First-principles data

According to r2SCAN meta-GGA, B7 C1 Nb4 (space group P6̄m2) has a volume of 9.7 Å³ per atom.